Calculated properties

When a sheet of CdBr2 is calculated with PBE, the softest optical mode frequency at q = 0 (negative if unstable) is 67.83 cm-1.
When cubic S3SeZn4 (space group P-43m, #215) (P = 15 GPa) is calculated with PBEsol, the softest optical mode frequency at q = 0 (negative if unstable) is 43.44 cm-1, the mean clamped-ion dielectric constant is 6.367, the static refractive index n(0) averaged over directions is 2.523 and the birefringence n_∥ − n_⊥ relative to the optic axis is 0.000.
We ran PBE on tetragonal TiTaO4 (titanium tantalum oxide) (space group P-4m2, #115) and found that its softest optical mode frequency at q = 0 (negative if unstable) is -168.2 cm-1.
When hexagonal InGa3N4 (indium gallium nitride) (space group P6_3mc, #186) (+2.25% shear deformation between [1-100] and [0001]) is calculated with PBEsol, the softest optical mode frequency at q = 0 (negative if unstable) is 101.0 cm-1.
When beta-tin silicon (space group I4_1/amd, #141) (ε_[110] = +3%, uniaxial) is calculated with GFN1-xTB (tight binding), the softest optical mode frequency at q = 0 (negative if unstable) is 123.8 cm-1.
We ran SevenNet-l3i5 (machine-learned potential) on orthorhombic Pb3ZrSn2O9 (lead zirconium tin oxide) (space group Pmm2, #25) and found that its softest optical mode frequency at q = 0 (negative if unstable) is -57.89 cm-1.
We ran SevenNet-l3i5 (machine-learned potential) on orthorhombic AlPb2TaO6 (aluminum lead tantalum oxide) (space group Pmm2, #25) and found that its softest optical mode frequency at q = 0 (negative if unstable) is 20.70 cm-1.
When monoclinic HfSe2Te2W (space group P2/m, #10) is calculated with MACE-MPA-0 (machine-learned potential), the softest optical mode frequency at q = 0 (negative if unstable) is -46.79 cm-1.
We ran MACE-MPA-0 (machine-learned potential) on tetragonal YBiO4 (yttrium bismuth oxide) (space group I4_1/amd, #141) and found that its softest optical mode frequency at q = 0 (negative if unstable) is 11.23 cm-1.
When rhombohedral CSi9 (space group R3m, #160) is calculated with PET-MAD-S 1.6 (machine-learned potential), the softest optical mode frequency at q = 0 (negative if unstable) is 88.90 cm-1.
We ran PBE on a 2D sheet of BiSbSeTe2 (uniaxial strain of +3.2% in the sheet plane, transverse to the shortest primitive vector) and found that its softest optical mode frequency at q = 0 (negative if unstable) is 36.98 cm-1.
We ran PBE+D3(BJ) on hexagonal SeTeW (space group P-6m2, #187) and found that its softest optical mode frequency at q = 0 (negative if unstable) is 27.35 cm-1.
We ran PET-MAD-S 1.6 (machine-learned potential) on trigonal NaBaGaF6 (sodium barium gallium fluoride) (space group P312, #149) and found that its softest optical mode frequency at q = 0 (negative if unstable) is 45.53 cm-1.
When ferroelectric lithium tantalate is calculated with MACE-MPA-0 (machine-learned potential), the softest optical mode frequency at q = 0 (negative if unstable) is 132.0 cm-1.
We ran PBE on a 2D sheet of chromium(III) chloride and found that its softest optical mode frequency at q = 0 (negative if unstable) is 106.9 cm-1.
When triclinic AsBiCl12Li2 (space group P-1, #2) is calculated with PBE, the softest optical mode frequency at q = 0 (negative if unstable) is -42.55 cm-1.
When WMoS4 (space group P-6m2) (at 0.5 GPa) is calculated with PBE+D3(BJ), the softest optical mode frequency at q = 0 (negative if unstable) is 35.11 cm-1.
We ran PBEsol on BaAlGa (space group P-6m2) and found that its softest optical mode frequency at q = 0 (negative if unstable) is 85.48 cm-1.
We ran PET-OMAD-S (machine-learned potential) on rhombohedral B2NP (space group R3m, #160) (-1.6% equibiaxial strain in (0001)) and found that its softest optical mode frequency at q = 0 (negative if unstable) is 280.6 cm-1.
When cubic CuCoAl2 intermetallic (space group Fm-3m, #225) is calculated with PET-OMat-S (machine-learned potential), the softest optical mode frequency at q = 0 (negative if unstable) is 151.2 cm-1.
We ran LDA on Heusler AlMn2V (space group Fm-3m, #225) (remark: doubtful) and found that its softest optical mode frequency at q = 0 (negative if unstable) is 260.4 cm-1.
We ran r2SCAN on trigonal ScCu2GaO4 (scandium copper gallium oxide) (space group P-3m1, #164) and found that its softest optical mode frequency at q = 0 (negative if unstable) is 52.58 cm-1.
When cubic indium nitride (ε_[111] = +2%, uniaxial) is calculated with PET-OMat-S (machine-learned potential), the softest optical mode frequency at q = 0 (negative if unstable) is 421.5 cm-1.
When a 2D sheet of SSe3W2 is calculated with optB88-vdW, the softest optical mode frequency at q = 0 (negative if unstable) is 101.5 cm-1.